Computed values

1. TaI5 on the N(CH3)2-modified TaSi2(10-12) slab (silicon termination, initial N(CH3)2 surface density 3.9 per nm²), surface cell area 1.53 nm²: rev-vdW-DF2 (remark: this method missed its lab check on clean surfaces; an adsorbed state may be short-lived; it may split as it lands; it binds differently on the clean surface) change in adsorption energy relative to the clean surface (positive = weaker binding) 1.98 eV
2. bixbyite O3Sc2, O-site N paired with an O vacancy, most stable configuration of each charge state: DFT-HSE06 (remark: not checked against measurements) relaxation volume in charge state +1 with the Fermi level at the valence band maximum 3.8 Å³, relaxation volume (charge state +1, electron reservoir at the CBM) 5.1 Å³, (dE_f/dε_∥)_min over orientations, (001) biaxial strain, tension positive, q = +1, E_F = E_VBM -65 meV/%, maximum dE_f/dε over defect orientations for biaxial tensile strain in the (001) plane, q = +1, E_F at the VBM -18 meV/%, rate of change of the formation energy with uniaxial-stress tensile strain along [110], q = +1, Fermi energy at the valence band edge, lowest value over orientations -45 meV/%, max ∂E_form/∂ε for [110] uniaxial stress, tension positive, maximum taken over orientations, charge state q = +1, ε_F = VBM 31 meV/%
3. amorphous gallium-zinc oxide (5:1 Ga:Zn), O atom (neighbours Ga at 1.86 Å (which has 4 O), Ga at 1.86 Å (4 O), Ga at 1.95 Å (5 O)), quenched structure 4 without defects, reorganized into a lower-energy form, spectrum broadened by 1 eV, energy scale aligned using the measured ZnO peak: r2SCAN with half a core hole (remark: not checked against measurements; a learned potential made the glass) peak absorption cross section at the oxygen K edge (1st peak out of 4) 0.96 Mb, σ_abs at O K-edge peak 2 of 4 1.11 Mb, peak absorption cross section σ_peak at the oxygen K edge (3rd peak out of 4) 1.08 Mb, cross section at the 4th of 4 maxima in the O K-edge XANES 0.51 Mb
4. monoclinic O2Zr [P21/c], O-site C paired with Zr-site Y, charge 0, spin 1/2, on the O site with 3 Zr at a mean 2.09 Å, about C1 symmetry, nucleus: O with 1 C at 1.44 Å and 3 Zr at 2.24 to 2.26 Å, 1.44 Å from the atom with the most spin: DFT-HSE06 smallest-magnitude principal value of the ¹⁷O hyperfine tensor 1.79 MHz, intermediate-magnitude principal value of the ¹⁷O hyperfine tensor 3.61 MHz, principal component of A(¹⁷O) with the largest absolute value -33.7 MHz, A_iso^core(¹⁷O) 8.80 MHz